WMnFeAl (F$\bar{4}$3m)
functional: DFT-PBEsol
bulk modulus: 265 GPa

Ta$_2$NbSiC$_4$ (P3m1), phosphorus substituting for carbon (next to 1 Nb and 3 Ta), 1 in every 16 substituted
functional: HISS
mean density of states in a window of roughly ±0.4 eV centred on E$_F$: 0.274 states/eV per atom

KTlI$_2$ (R$\bar{3}$m), (11$\bar{2}$0) face, t$_{film}$ = 9.8 Å
functional: HSEsol
remark: doubtful: it includes the strain energy of another functional's geometry
specific surface energy: 0.16 J/m2

La$_2$Ni$_2$In (P4/mbm), (100) face, t$_{film}$ = 11.3 Å
functional: DFT-PBEsol
specific surface energy: 1.22 J/m2

MgCd2ZnTe4 (P-42m)
functional: DFT-HSE06
theoretical bandgap: 2.00 eV

Pd3Ag (Pm-3m), (111) surface, 11.3 Å film
functional: DFT-r2SCAN
remark: doubtful
mean density of states in a window of roughly ±0.2 eV centred on E$_F$: 1.125 states/eV per atom

IrCuO$_4$ (I4$_1$md), (110) face, t$_{film}$ = 6.6 Å
functional: DFT-r2SCAN
mean density of states in a window of roughly ±0.2 eV centred on E$_F$: 0.692 states/eV per atom

TiTaCo$_2$ (P4/mmm), (110) face, t$_{film}$ = 8.0 Å
functional: DFT-r2SCAN
electron work function: 4.36 eV

Ga$_3$AlP$_2$Sb$_2$ (R3m)
functional: DFT-r2SCAN
E$_f$: -0.30 eV per atom

Ga$_2$Te$_5$ (I4/m), tantalum substituting for tellurium (3-fold site), 1 in every 20 substituted
functional: DD-r²SCANH
net spin magnetization integrated over the cell: 1 μB
largest atomic spin magnetic moment: 0.526 μB

1T-VSe$_2$
functional: r²SCAN+D3(BJ)
mean density of states in a window of roughly ±0.4 eV centred on E$_F$: 0.587 states/eV per atom
degree of spin polarisation around E$_F$: 79.44 %
largest atomic spin magnetic moment: 1.371 μB

U$_2$Ir$_2$In (P4/mbm)
functional: PBEsol+SOC
mean density of states in a window of roughly ±0.4 eV centred on E$_F$: 1.919 states/eV per atom
largest atomic spin magnetic moment: 0.404 μB
highest atom-resolved orbital moment m$_L$ in absolute value: 0.701 μB

Nb$_5$MoC$_3$N$_3$ (P3m1), neutral niobium monovacancy (site 1 of 5), supercell of 48 atoms
functional: DFT-r2SCAN
average nearest-neighbor outward relaxation at the defect site: 0.060 angstrom
maximum atomic displacement in the host lattice: 0.107 angstrom

Zr$_2$Pd$_9$Cu (P4/mmm), neutral copper on the palladium site (site 2 of 4), supercell of 24 atoms
functional: DFT-HSE06
mean density of states in a window of roughly ±0.4 eV centred on E$_F$: 0.298 states/eV per atom

Cu$_2$CdSnS$_4$ (Pmn2$_1$), phosphorus substituting for sulfur (site 2 of 3), dopant: P, 12.5%
functional: DFT-HSE06
theoretical largest eigenvalue gap in the neighborhood of the Fermi level: 0.871 eV
theoretical energy gap between occupied and unoccupied states: 0.000 eV
expt.: undoped Cu2CdSnS4 (tetragonal, I-42m): band gap = 1.38 eV

LaHCl$_2$ (R3m), 2D slab, 2L
functional: r²SCAN+D3(BJ)
cleavage energy: 0.22 J/m2